Computed values

We ran LDA on Sn_In (9-fold site) in AgIn5 (No. 140) (1 in 20) (remark: doubtful: it includes the strain energy of another functional's geometry) and found that its substitution energy E_sub is 0.10 eV.

We ran PBEsol on the (100) facet of LaTi2Ga4 (No. 139) (3.4 Å film) and found that its D(E) averaged from about 0.2 eV below to about 0.2 eV above E_F is 1.588 states/eV per atom.

We ran OFR2 on La6Rh2CoPt (R3) and found that its D(E) averaged from about 0.4 eV below to about 0.4 eV above E_F is 0.739 states/eV per atom.

When Mn_Mo in MoAl5 (No. 182) (25% Mn) is calculated with LDA, the D(E) averaged from about 0.4 eV below to about 0.4 eV above E_F is 0.234 states/eV per atom.

When a sheet of Sb3AsS6 (P21/m) (1 layer) is calculated with r²SCAN+D3(BJ), the IP is 5.61 eV.

When neutral N_i in Ta6NbN7 (No. 38) (28-atom cell) is calculated with PBEsol, the D(E) averaged from about 0.4 eV below to about 0.4 eV above E_F is 0.163 states/eV per atom.

When In substituting for Co in Sr3CoPtO6 (R-3c) (1 in 4) is calculated with r2SCAN, the lattice parameter a is 9.593 Å, the unit-cell edge length c is 11.38 Å, the average distance from the dopant site to its 6 nearest neighbors is 2.210 Å and the ΔV_atom/V_atom is 1.476 %.

When the (001) facet of PtGeSb (No. 14) (5.8 Å film) is calculated with LDA (remark: doubtful: it includes the strain energy of another functional's geometry), the surface energy γ is 0.98 J/m2.